At the HSE06 level, monoclinic Ca4MnO5 [C2/m, monoclinic] (temperature: 300) shows a four-phonon scattering rate normalized to the total rate for heat-carrying phonons at 300 K (BTE at the HSE06 level) of 19.5 % and a phonon mean free path at 50% cumulative lattice thermal conductivity at 300 K (BTE, HSE06) of 13.4 nm.